DFT results

(100) As3Ge2Mg2P surface (C2) by r2SCAN+rVV10 -> surface energy 0.94 J/m2
BaNpO4 (Pbcm), neutral vacancy on the oxygen sublattice by r2SCAN+U -> change of the net moment by a vacancy 0.00 μB
In15LaSb16 (Cm) by r2SCAN+rVV10 -> formation energy -0.22 eV/atom
(310) GeO3Sr surface (Pm-3m) by DFT (r2SCAN) -> surface energy 1.23 J/m2